When a neutral aluminum-on-nitrogen antisite defect (site 2 of 2) in Zr4AlN3 (P63/mmc, hexagonal) (supercell size: 48 atoms) is calculated with DFT-r2SCAN, the mean outward relaxation of the nearest neighbours around the defect is 0.205 Å and the largest displacement of a host atom is 0.321 Å.
When Ba2ZnSn (Fm-3m, cubic) is calculated with DFT-PBEsol, the G_VRH is 16.82 GPa, the polycrystalline Young's modulus (Hill) is 42.06 GPa, the single-crystal elastic constant C11 is 43.93 GPa, the single-crystal elastic constant C12 is 20.13 GPa, the single-crystal elastic constant C44 is 21.21 GPa and the Voigt-Reuss-Hill Poisson ratio ν_VRH is 0.250.
When an ultrathin sheet of Ni3GeTe2 (P63/mmc, hexagonal) (2-layer slab) is calculated with DFT (LDA), the cleaving energy is 0.36 J/m².
When a neutral vacant antimony site (site 1 of 2) in In3NPSb (Cm, monoclinic) (36-atom cell, chemical potentials of the pure elements) is calculated with DFT (LDA) (remark: doubtful: it includes the strain energy of another functional's geometry), the defect formation energy is 0.95 eV.
When a boron dopant on a nitrogen site (site 1 of 2) in Ti8CN3 (P-4m2, tetragonal) (1/6 substitution) is calculated with DFT-r2SCAN, the D(E) averaged from about 0.4 eV below to about 0.4 eV above E_F is 0.565 states/eV per atom.
We ran OFR2 on Mg2Pt9Ga (P4/mmm, tetragonal) and found that its D(E) averaged from about 0.4 eV below to about 0.4 eV above E_F is 0.729 states/eV per atom.
We ran DFT-r2SCAN on a (001)-cut slab of RbTiSe2 (film thickness ~8 Å, plane indexed on the ordered lattice) and found that its calculated electronic band gap is 0.41 eV.
We ran DFT (LDA) on Si4C3Ge (Amm2, orthorhombic) and found that its D(E) averaged from about 0.4 eV below to about 0.4 eV above E_F is 0.108 states/eV per atom.
We ran DFT-r2SCAN on a bromine dopant on a tellurium site (site 1 of 4) in Sn5Te7 (P-3m1, trigonal) (1/21 substitution) and found that its D(E) averaged from about 0.4 eV below to about 0.4 eV above E_F is 0.485 states/eV per atom.
We ran rev-vdW-DF2 on a neutral O interstitial in Zr3TaN2 (Cmcm) (24-atom cell) and found that its D(E) averaged from about 0.4 eV below to about 0.4 eV above E_F is 0.461 states/eV per atom.
When MgCu2SiS2Se2 (Fmm2, orthorhombic) is calculated with DFT-HSE06, the formation energy per atom is -0.77 eV per atom.
When MoWCrPdN (Pmmm, orthorhombic) is calculated with OFR2 (remark: doubtful: it includes the strain energy of another functional's geometry), the mixing energy relative to Mo2CrPdN and W2CrPdN in the P4/mmm structure is -1.126 meV/atom.
When a neutral O interstitial in PrBi2O4Br (P4/mmm) (32-atom cell, from the pure elements) is calculated with DFT-PBEsol, the defect formation energy is 0.64 eV.
When a neutral vacant silicon site in GdAl2Si2 (P-3m1, trigonal) (30-atom cell, chemical potentials of the pure elements) is calculated with MACE-MPA-0 (machine-learned potential), the defect formation energy is 1.72 eV.
When an iodine dopant on a sulfur site in Ag2HgSnS2Te2 (C2, monoclinic) (1/8 substitution) is calculated with r2SCAN+rVV10, the calculated energy gap between occupied and unoccupied states is 0.000 eV.
We ran DFT-PBEsol on the YScSe2(11-20) surface (P-3m1, trigonal) (9.5 Å thick) and found that its vacuum work function is 2.93 eV.
We ran DFT-HSE06 on Mg7ZnSeTe7 (Pmm2, orthorhombic) and found that its formation energy per atom is -1.02 eV per atom.
When the (100) surface of GaAl4As4Sb (I-4m2) (4.1 Å film) is calculated with DFT-HSE06, the EA is 3.44 eV.
We ran r2SCAN+D3(BJ) on a neutral vacant tin site (3-fold site) in tin sesquioxide (C2/m, monoclinic) (oxygen-rich, 30 atoms/cell) and found that its defect formation energy is -0.19 eV.
When a neutral Br vacancy (3-fold site) in Cs2ThBr5I (I4mm) (36-atom cell, from the pure elements) is calculated with DFT (LDA) (remark: doubtful: it includes the strain energy of another functional's geometry), the defect formation energy is 4.09 eV.
We ran DFT-HSE06 on a gallium dopant on a tin site in Pd2Sn (Pnma, orthorhombic) (1/8 substitution) and found that its substitution energy E_sub is -0.27 eV.
We ran DFT-PBEsol on Nb2PdAl3 (P63/mmc, hexagonal) and found that its volume per atom is 15.4 Å3/atom.
When the bismuth niobate(010) surface (C2/c, monoclinic) (5.6 Å thick) is calculated with DFT-r2SCAN, the surface energy σ is 0.83 J/m².
When a sulfur dopant on a tellurium site (site 3 of 3) in Zr5Te6 (P-3m1, trigonal) (1/18 substitution) is calculated with DFT-HSE06, the substitution energy E_sub is -0.76 eV.
We ran HSE12s on Ca2Pt2Sn (C2/m, monoclinic) and found that its D(E) averaged from about 0.4 eV below to about 0.4 eV above E_F is 0.358 states/eV per atom.
We ran r2SCAN+SOC on Ga substituting for Ge in Y2CdGe2 (P4/mbm) (1 in 12) and found that its D(E) averaged from about 0.4 eV below to about 0.4 eV above E_F is 0.309 states/eV per atom.
We ran DFT-PBEsol on ScHfZr2 (P4/mmm, tetragonal) and found that its D(E) averaged from about 0.4 eV below to about 0.4 eV above E_F is 1.383 states/eV per atom.
We ran r2SCAN+D3(BJ) on a niobium dopant on a hafnium site (site 3 of 4) in ordered HfS0.25Se1.75 (Pm, monoclinic) (1/8 substitution) and found that its a-axis lattice constant is 6.431 Å, its unit cell dimension b is 3.714 Å, its cell parameter along the c axis is 12.33 Å, its average of the 6 shortest interatomic distances from the doping site is 2.596 Å and its change in average atomic volume is -1.602 %.
We ran DFT-r2SCAN on ilmenite-type ZnGeO3 (R-3) and found that its formation energy per atom is -1.76 eV per atom.
We ran PBEsol+DMFT on Pb substituting for Ti in L12 TiCo3 (Pm-3m) (1 in 8) and found that its highest long-lived on-site d-electron moment in the paramagnetic (PM) phase is 0.414 Bohr magnetons and its maximum equal-time d-shell moment is 1.617 Bohr magnetons.
We ran DFT (LDA) on the (100) surface of RbAgO2 (Cmcm) (11.6 Å film) (remark: doubtful: it includes the strain energy of another functional's geometry) and found that its surface energy σ is 0.27 J/m².
We ran DFT-PBEsol on Sr4CaBi2O2 (P4/mmm) (remark: doubtful) and found that its total (electronic + ionic) dielectric constant is 27.6.